formula & symmetry & method & result \\
\hline
Cd2(SO4)(OH)2 & P21/c, monoclinic & r²SCAN & minimum hydrogen–oxygen bond distance d_min 0.97 angstrom; minimum sulfur–oxygen bond distance d_min 1.47 angstrom; minimum cadmium–oxygen bond distance d_min 2.21 angstrom \\
Hg3Se2S & Cmc21, orthorhombic & r²SCAN+rVV10 & minimum mercury–sulfur bond distance d_min 2.55 angstrom; minimum mercury–selenium bond distance d_min 2.66 angstrom \\
Co2Rh2IrPt2 & C2/m, monoclinic & r²SCAN & minimum Co–Co interatomic distance 2.54 angstrom; minimum cobalt–rhodium bond distance d_min 2.55 angstrom; minimum cobalt–iridium bond distance d_min 2.60 angstrom; minimum iridium–platinum bond distance d_min 2.66 angstrom \\
Sc2Ni9Al & P4/mmm, tetragonal & r²SCAN & minimum nickel–aluminum bond distance d_min 2.47 angstrom; minimum Ni–Ni interatomic distance 2.47 angstrom; minimum scandium–nickel bond distance d_min 2.57 angstrom \\
ScNbCoRu & P4mm, tetragonal & r²SCAN & minimum niobium–cobalt bond distance d_min 2.66 angstrom; minimum niobium–ruthenium bond distance d_min 2.68 angstrom; minimum scandium–cobalt bond distance d_min 2.77 angstrom \\
HoBi(AsO4)2 & I-4m2 & r²SCAN & minimum arsenic–oxygen bond distance d_min 1.69 angstrom; minimum holmium–oxygen bond distance d_min 2.32 angstrom; minimum bismuth–oxygen bond distance d_min 2.36 angstrom \\
Zr2NiIr & Amm2, orthorhombic & r²SCAN & minimum zirconium–nickel bond distance d_min 2.71 angstrom; minimum zirconium–iridium bond distance d_min 2.73 angstrom \\
CsCuCo2Cl6 & C2/c, monoclinic & r²SCAN+U+rVV10 & minimum cobalt–chlorine bond distance d_min 2.27 angstrom; minimum copper–chlorine bond distance d_min 2.31 angstrom; minimum cesium–chlorine bond distance d_min 3.47 angstrom \\
C2H7CeO8S & P-1, triclinic & r²SCAN+rVV10 & minimum hydrogen–oxygen bond distance d_min 0.98 angstrom; minimum hydrogen–carbon bond distance d_min 1.08 angstrom; minimum carbon–oxygen bond distance d_min 1.27 angstrom; minimum oxygen–sulfur bond distance d_min 1.48 angstrom; minimum cerium–oxygen bond distance d_min 2.43 angstrom \\
Cs3AmF7 & Cm, monoclinic & r²SCAN & minimum americium–fluorine bond distance d_min 2.15 angstrom; minimum cesium–fluorine bond distance d_min 2.86 angstrom \\
RbNaTeCl6 & P312, trigonal & r²SCAN+rVV10 & minimum tellurium–chlorine bond distance d_min 2.56 angstrom; minimum sodium–chlorine bond distance d_min 2.76 angstrom; minimum rubidium–chlorine bond distance d_min 3.23 angstrom \\
Ba2AuZn4Al3 & P-4m2, tetragonal & r²SCAN & minimum zinc–aluminum bond distance d_min 2.64 angstrom; minimum gold–zinc bond distance d_min 2.66 angstrom; minimum barium–zinc bond distance d_min 3.50 angstrom \\